Calculated properties

* amorphous SiO2 with 4.1 OH per nm², band of the bend of OH bonded to Si (mixed with the motion of the slab's own bonds; the 3rd highest in wavenumber of 3 such; one mode per cell) at the reacting site before the step O-H* + SiMe3(OEt) → O-SiMe2(OEt)* + CH4, 1.5 nm² cell: rev-vdW-DF2 (remark: not checked against measurements; one small patch, and a learned potential made the glass; less sure, as it couples to atoms that were held) infrared band strength per cell for out-of-plane polarisation 15 km/mol
* the reaction CH3OH* + F* → CH3O* + HF* on Ru(0001) precovered with 11.8 F per nm², 1.02 nm² cell: r²SCAN+rVV10//rev-vdW-DF2 (remark: the same calculation in rev-vdW-DF2 missed its lab check on clean surfaces' barriers; only an estimate, as no saddle converged; it binds differently on the clean surface) transition-state energy relative to that on the clean surface, both referenced to the gas phase 1.00 eV
* the reaction IrF6* → IrF5* + F* on Ir(211) precovered with 3.7 Si per nm², 1.09 nm² cell: rev-vdW-DF2 (remark: this method missed its lab check on clean surfaces' barriers; it may split as it lands; further bonds break past the saddle) Ea from the adsorbed reactant 0.00 eV
* w-aluminum nitride, Al-site Mg adjacent to Al-site Mg, charge 0, spin 1, about Cs symmetry, nucleus: Al with 4 N at 1.86 to 1.90 Å, 1.87 Å from the atom with the most spin, mean of 2 alike: PBEsol on HSE06 geometries ²⁷Al CQ 4.01 MHz, site spin magnetisation (Voronoi-cell integration) 0.000 electrons
* ordered Ga₀.₇₅Al₀.₂₅P (P4̄3m, cubic), Ti at an interstitial site, an ordered alloy: DFT (r2SCAN) net atomic charge of Ti from Bader analysis, defect charge state +4 1.55 e, net atomic charge of Ti from Bader analysis, defect charge state +3 1.47 e, net atomic charge of Ti from Bader analysis, defect charge state +2 1.29 e, net atomic charge of Ti from Bader analysis, defect charge state +1 1.11 e, net atomic charge of Ti from Bader analysis, defect charge state 0 1.07 e, net atomic charge of Ti from Bader analysis, defect charge state -1 1.03 e
* wet-etch step in which HF in water breaks the Ge-Si bond of the SiGe cluster model Ge(OH)₃-SiH₃, 3 further explicit waters, etchant at 1 mol/L, associative path: LC-ωPBE-D3(BJ)/SMD//B3LYP-D4 (remark: this method missed its lab check) ΔG of the reactant complex vs. separated reactants (25 °C) 17.2 kJ/mol
* amorphous gallium zinc oxide with an atomic Ga:Zn ratio of 2:1, Ga atom (bonded to 5 O; 2.83 Å from the defect) at interstitial H (charge +1; as a hydroxyl; nearest metals Zn at 2.4 Å, Ga at 2.5 Å, Ga at 2.8 Å, Ga at 2.8 Å and Ga at 2.9 Å): DFT (r2SCAN) (remark: not checked against measurements; a learned potential made the glass; includes a lasting rearrangement of the glass; without the cell's charged background, about 0.2 eV higher per unit of positive charge; with the core hole its sign may differ) initial-state Ga 1s core-level binding energy shift relative to the Ga average in the defect-free film -0.06 eV, change in the atom's initial-state Ga 1s binding energy on introducing the defect 0.04 eV
* AlF3, recoiling F atom, α-AlF3 structure, bonded to 2 Al, 176-atom cell at 0 K, kicked about 3° off [0001], 54° from pointing at a bonded neighbour, on a line that passes 0.8 Å from the F atom 4.1 Å ahead: r²SCAN molecular dynamics (remark: not checked against measurements) displacement threshold Td for residual damage of any type 15.0 eV, Ed (Frenkel defect, not necessarily of the primary knock-on atom) 15.0 eV
* rock-salt lead(II) selenide, Pb-site Mg: DD-RSH-CAM (remark: this method missed its lab check) only thermodynamically stable charge state 0.00 e
* monoclinic HfO2 (P21/c), Sn on Hf's site next to W on Hf's site, charge 0, spin 1, about C1 symmetry, nucleus: Hf with 7 O at 2.05 to 2.25 Å, 3.42 Å from the atom with the most spin: hybrid DFT (HSE06) site spin magnetisation (Voronoi-cell integration) 0.005 electrons, integrated d spin density inside the atomic PAW sphere 0.004 electrons
* amorphous gallium zinc oxide with an atomic Ga:Zn ratio of 5:1, O atom (bonded to 3 Ga; 2.63 Å from the defect) at an O vacancy holding one H (charge +1; as H on metal; the missing O was bonded to 3 Ga; nearest metals Ga at 1.7 Å, Ga at 1.8 Å, Ga at 2.6 Å, Ga at 3.3 Å and Ga at 3.4 Å): LAK on r²SCAN geometries (remark: such values missed their lab check; a learned potential made the glass; includes a lasting rearrangement of the glass) electric quadrupole coupling constant C_Q of the O-17 nucleus 5.49 MHz
* cubic BN (F-43m) with C on 3.12% of the B sites (2.7×10²¹ cm⁻³), periodic array of neutral dopants, at the undoped r2SCAN lattice, site symmetry 3m, no spin-orbit coupling: LAK on r²SCAN geometries (remark: not checked against measurements; the valence band edge is ill-defined) doping-induced valence-band-edge shift ΔEv for the lowest split component (minority spin) -0.912 eV, minority-spin spectral weight of the lowest level of the split valence band edge 10 %, doping-induced energy shift of the second-lowest VBM sublevel, minority spin -0.065 eV, host VBM character of the second-lowest VBM-derived minority-spin level 65 %, doping-induced energy shift of the third-lowest VBM-derived level, minority spin 0.520 eV, spectral weight, third-lowest split VBM level, minority spin 23 %
* NO adlayer on Al-terminated Ni₂Al₃(101̄1), 1.21 nm² cell: optB88-vdW//rev-vdW-DF2 (remark: not checked against measurements; the surface itself rearranges; at best metastable in rev-vdW-DF2) average chemisorption or physisorption energy per adsorbate at 5.8 per nm², negative if bound -3.99 eV
* amorphous In-Ga-Zn oxide (In:Ga:Zn = 2:1:2), Zn atom (bonded to 4 O; 4.00 Å from the defect) at interstitial H (charge -1; as H on metal; nearest metals Zn at 1.6 Å, In at 1.9 Å, Ga at 3.4 Å, Zn at 3.5 Å and Zn at 3.5 Å): DFT (r2SCAN) (remark: not checked against measurements; a learned potential made the glass; usually not the lowest form at this charge; without the cell's charged background, about 0.2 eV higher per unit of positive charge; with the core hole its sign may differ) initial-state Zn 1s core-level binding energy shift relative to the Zn average in the defect-free film 0.04 eV, change in the atom's initial-state Zn 1s binding energy on introducing the defect 0.07 eV
* clean RuO₂(110), ordered monolayer of the thiol C12H26S (R-SH → RS* + H*, R = dodecyl, H* on a surface anion), 5.1 molecules per nm², 2 per cell: optB88-vdW on rev-vdW-DF2 geometries (remark: not checked against measurements; r2SCAN+rVV10's magnetism here may be an artefact; a packing that reacted further is lower, so the layer may not last; without spin, though the layer may be magnetic) ΔE_rxn per molecule (vs uncoated surface + gas, negative if favourable) -3.12 eV
* beta-Ga2O3 (C2/m), F on O's site next to Li on Ga's site, charge +2, spin 3/2, on the Ga site with 4 O at a mean 1.84 Å and the O site with 4 Ga at a mean 2.01 Å, about Cs symmetry, nucleus: O with 3 Ga at 1.86 to 1.97 Å, 4.91 Å from the atom with the most spin, mean of 2 alike: hybrid DFT (HSE06) (remark: the ground state is unsure) ¹⁷O A_iso -12.7 MHz, axial component of the ¹⁷O hyperfine tensor, (A∥ − A_iso)/2 -8.01 MHz, quadrupolar coupling constant χ of oxygen-17 3.35 MHz, EFG asymmetry (Vxx − Vyy)/Vzz 0.14, site spin magnetisation (Voronoi-cell integration) 0.136 electrons, s-orbital spin population in the atom's PAW sphere 0.005 electrons
* In₂O₃ (indium(III) oxide) (Ia3̄, cubic), bixbyite-type structure, in tension along [111], other stresses relaxed: DFT (r2SCAN) transverse strain ε_[21̄1̄] under an applied tensile strain of 13.3% -3.4 %, transverse strain ε_[21̄1̄] under an applied tensile strain of 15% -3.7 %, transverse strain ε_[21̄1̄] under an applied tensile strain of 17.5% -3.9 %
* diamond cubic silicon, substitutional S atom adjacent to F at an interstitial site, net spin 0 μB at charge +1 and 1 μB at charge 0: hybrid DFT (HSE06) (remark: it has rearranged away from the named sites; depends on the cell's size; such energies were too low in their lab check) vertical excitation energy from the defect level to the CBM, initial charge state 0 0.07 eV, vertical PL energy, valence band hole captured by the defect at q = 0 1.08 eV, vertical optical transition energy for hole ionization at q = +1 1.10 eV
* Al₂O₃(11̄02) (α phase, clean surface), ordered monolayer of the alcohol C8H18O (R-OH → RO* + H*, R = octyl, H* on a surface anion): r²SCAN+rVV10 on rev-vdW-DF2 geometries (remark: this kind of calculation missed its lab check) packing density with the lower energy per molecule (2.74 vs. 4.11) 4.11 molecules/nm²
* ScCp3 adsorbed on Al/Sc-terminated Al3Sc(111) precovered with 6.9 H per nm², 2.03 nm² cell: rev-vdW-DF2 (remark: this method missed its lab check on clean surfaces; the surface itself rearranges; the search may have missed a lower arrangement of the layer) adsorption energy E_ads (negative = bound) -0.98 eV, adsorption energy penalty vs. the clean surface (positive = weaker binding) 0.49 eV
* NiSi (nickel monosilicide) (Pnma, orthorhombic), free-standing 1.28 nm thick (100) film, 20 atomic layers, both faces Si-terminated and cut 0.87 Å above the next Ni layer, with 5.4 F atoms/nm² adsorbed in an ordered layer on the top face, 300 K, current along [001]: DFT (r2SCAN) (remark: not checked against measurements) ballistic-limit G/W (chemical potential shift Δμ = -0.2 eV) 4.48 G₀/nm, ballistic-limit G/W (chemical potential shift Δμ = -0.1 eV) 4.91 G₀/nm, ballistic-limit G/W (chemical potential shift Δμ = +0.1 eV) 5.62 G₀/nm, ballistic-limit G/W (chemical potential shift Δμ = +0.2 eV) 6.72 G₀/nm
* reaction Cu(CH3)* → Cu* + CH3* on Al/Cu-terminated θ-CuAl2(101): rev-vdW-DF2 transition-state Cu–C bond length for the bond being broken 2.83 Å, absolute value of the transition-state imaginary frequency, frozen slab 57 1/cm, net Bader charge of the adsorbate at the transition state -1.57 e, change in forward activation energy on including zero-point energy -0.01 eV
* amorphous In-Ga-Zn-O (In:Ga:Zn = 1:4:1), Ga atom (bonded to 4 O; 2.76 Å from the defect) at an O vacancy holding two H (charge +2; as one H on metal and a hydroxyl; the missing O was bonded to 3 Ga; nearest metals Ga at 1.5 Å, Zn at 2.9 Å, Ga at 3.0 Å, Ga at 3.0 Å and Ga at 3.0 Å): DFT (r2SCAN) (remark: not checked against measurements; a learned potential made the glass; includes a lasting rearrangement of the glass; without the cell's charged background, about 0.2 eV higher per unit of positive charge; with the core hole its sign may differ) initial-state Ga 1s core-level binding energy shift relative to the Ga average in the defect-free film 0.41 eV, change in the atom's initial-state Ga 1s binding energy on introducing the defect 0.27 eV
* amorphous In-Ga oxide (In:Ga = 1:5), O atom (bonded to 2 In and 2 Ga; 3.71 Å from the defect) at interstitial H (charge -1; as H on metal; nearest metals Ga at 1.5 Å, In at 2.2 Å, Ga at 2.7 Å, Ga at 3.1 Å and Ga at 3.2 Å): DFT (r2SCAN) (remark: not checked against measurements; a learned potential made the glass; usually not the lowest form at this charge; without the cell's charged background, about 0.2 eV higher per unit of positive charge; with the core hole its sign may differ) initial-state O 1s core-level binding energy shift relative to the O average in the defect-free film 0.66 eV, change in the atom's initial-state O 1s binding energy on introducing the defect 0.03 eV